IrTaO4 (space group Cmmm) by r2SCAN -> bulk modulus 273 GPa